Simulation summary

Task: estimate the r²SCAN+rVV10 result for the non-polar Pbcn phase of HfO2 with 3.12% of the cations replaced by Sc and 3.12% by P (stress-free, Hf30ScPO64 SQS supercell, one configuration).
Answer: cell volume normalized per cation site 36.01 Å^3

Task: estimate the r²SCAN result for an O atom (bonded to 2 Ga and 1 Zn at 1.81 to 1.95 Å) in amorphous ternary oxide containing gallium and zinc in a mole ratio of 1 to 1 (pristine, quenched model 8) (remark: such values missed their lab check; a learned potential made the glass).
Answer: C_Q(¹⁷O) 5.75 MHz and asymmetry parameter η of the electric field gradient tensor 0.06

Q: What does r²SCAN on r²SCAN+rVV10 geometries give for a surface Ga atom (bonded to 3 As, and to Cl of the adsorbate; 0.4 Å below the adsorbate-free surface's top heavy atom) beside reacted SiH2Cl2 (split into ClH2Si (on As) and Cl (on Ga)) on bare In0.5Ga0.5As(110) (coverage 0.69 per nm²) (remark: the alloy is an ordered stand-in; other products may be lower)?
A: The Bader charge on Ga in the ground state is 0.94 e and the final-state partial charge on Ga from Bader analysis, including the charge of the core hole is 0.93 e.

Q: What does LAK on r²SCAN geometries give for a Ga atom (bonded to 4 O; 3.55 Å from the defect) at an O vacancy (charge 0; the missing O was bonded to 3 Ga; nearest metals Ga at 1.4 Å, Ga at 1.7 Å, Ga at 2.3 Å, Ga at 3.3 Å and Ga at 3.4 Å) in Ga2O3 with an amorphous structure (remark: such values missed their lab check; a learned potential made the glass; includes a lasting rearrangement of the glass)?
A: The C_Q (e²qQ/h) of ⁷¹Ga is -17.2 MHz.